Calculated properties

Q: What does r2SCAN+rVV10 give for a rock salt yttrium bismuthide(001) slab (No. 225) (15.8 Å film) (remark: doubtful: it includes the strain energy of another functional's geometry)?
A: The surface energy γ is 0.68 J/m2.

Task: estimate the PBE+D3(BJ) result for ordered In0.25Ga0.75Te (No. 156).
Answer: lattice constant a 4.138 angstrom and lattice parameter c 16.79 angstrom

Q: What does r2SCAN+SOC give for Hf2Zr3N5 (C2/m)?
A: The electronic density of states near the Fermi level (within about 0.2 eV) is 0.313 states/eV per atom.

Task: estimate the DFT-LDA result for a sheet of 3R-WS2 (R3m) (3 layers) (remark: doubtful).
Answer: CBM depth below vacuum 4.17 eV

Q: What does GGA-PBE give for ordered In0.2Ga0.8As0.6Sb0.4 (No. 8)?
A: The volume is 27.3 Å3/atom.

Task: estimate the DFT-LDA result for Ni8Al4Bi3Sb (No. 8).
Answer: mean separation ⟨d⟩ between bismuth and its 15 closest neighbors 3.024 angstrom and mean separation ⟨d⟩ between antimony and its 15 closest neighbors 3.004 angstrom

Task: estimate the vdW-DF-cx result for spinel iron indium sulfide.
Answer: electronic density of states near the Fermi level (within about 0.4 eV) 0.385 states/eV per atom, spin polarization P close to the Fermi level -96.04 % and maximum atom-resolved spin moment 3.284 μ_B

Q: What does DFT-LDA give for the (010) surface of TaTiO4 (Cmmm) (6.8 Å film)?
A: The maximum atom-resolved spin moment is 0.637 μ_B.

Q: What does PET-MAD-S 1.6 (machine-learned potential) give for Ca2WN2 (C2/m)?
A: The enthalpy of formation is -0.86 eV atom⁻¹.

Task: estimate the PBE+D3(BJ) result for a two-dimensional crystal of bismuth telluride (No. 166) (2 layers).
Answer: VBM depth below vacuum 4.98 eV
Experimentally, Bi2Te3 (R-3m) has an ionisation energy of 5.3 eV (photoemission threshold).

Q: What does GGA-PBE give for a Ge atom occupying an As lattice site (site 3 of 3) in Ga6PNAs3Sb (No. 1) (1 in 12)?
A: The substitution energy E_sub is 0.95 eV.

Task: estimate the GGA-PBEsol result for Mn substituting for W in TiW2CN2 (P-6m2) (1 in 8) (remark: doubtful).
Answer: lattice constant a 2.850 angstrom, lattice parameter c 8.308 angstrom, avg. dopant–NN distance (6 neighbors) 2.126 angstrom and volume change per atom -1.823 %

Q: What does GGA-PBEsol give for Fe4Sb3AsS4 (P1)?
A: The mean separation ⟨d⟩ between arsenic and its 4 closest neighbors is 2.479 angstrom.

Q: What does GGA-PBE give for a N atom occupying an O lattice site (site 3 of 3) in tantala (No. 59) (5% N)?
A: The total magnetic moment per cell is 1.009 μ_B and the maximum atom-resolved spin moment is 0.464 μ_B.

Q: What does SCAN give for tungsten?
A: The electronic density of states near the Fermi level (within about 0.4 eV) is 0.426 states/eV per atom.

Task: estimate the PET-MAD-S 1.6 (machine-learned potential) result for ThSi2-type barium digermanide.
Answer: enthalpy of formation -0.59 eV atom⁻¹